First-principles data

Ag substituting for Ta in amorphous TaC (average over sites) was studied in PBEsol on r²SCAN geometries (remark: not checked against measurements; a learned potential made the glass; some hops differ from the host atom's; only 1 site gave a value; sites were chosen for an easy hop of the host's atom), where its Q − Q_self for the vacancy hop, with Ta as the self-diffusing atom (barrier difference less binding) equals -0.31 eV.
Pt substituting for Ta in amorphous Ru50Ta50 (average over sites) was studied in RPBE on r²SCAN geometries (remark: the same calculation in r2SCAN missed its lab check; a learned potential made the glass; only 2 sites gave a value; sites were chosen for an easy hop of the host's atom), where its Q − Q_self for the vacancy hop, with Ta as the self-diffusing atom (barrier difference less binding) equals 0.32 eV.
Within PBEsol on r²SCAN geometries, Hf on Ta's site in amorphous Cu50Ta50 (mean over sites) (remark: the same calculation in r2SCAN missed its lab check; a learned potential made the glass; only 1 site gave a value; sites were chosen for an easy hop of the host's atom) is found to have a Q − Q_self for the vacancy hop, with Ta as the self-diffusing atom (barrier difference less binding) of -1.15 eV.
B substituting for Ta in amorphous Ni50Ta50 (average over sites) was studied in RPBE on r²SCAN geometries (remark: the same calculation in r2SCAN missed its lab check; a learned potential made the glass; some hops differ from the host atom's; only 1 site gave a value; sites were chosen for an easy hop of the host's atom), where its Q − Q_self for the vacancy hop, with Ta as the self-diffusing atom (barrier difference less binding) equals 0.78 eV.